Calculated properties

r2SCAN+rVV10 gives CoPt₄SnSe₁₂ in #12 a net spin moment of 0.00 μB per atom. r2SCAN meta-GGA gives ordered Zr₀.₅Ti₀.₅Ni₂Si₂ in #123 a net spin moment of 0.00 μB per atom. r2SCAN+rVV10 gives LiNiO2 in C2/m (remark: the magnetic order is undecided) a net spin moment of 0.25 μB per atom. GGA-PBE predicts that Sr₃EuS₄ in #221 has a net spin moment of 0.88 μB per atom. r2SCAN+rVV10 gives ordered Cs₀.₅Rb₀.₅TcCl₃ in #225 a net spin moment of 0.00 μB per atom. GGA-PBE gives ordered BiBr₀.₅Cl₂.₅ in #1 a net spin moment of 0.00 μB per atom. r2SCAN meta-GGA gives MnCrF5 in C2/c a net spin moment of 0.00 μB per atom. r2SCANh predicts that Na₄SnS₄ in #114 has a net spin moment of 0.00 μB per atom.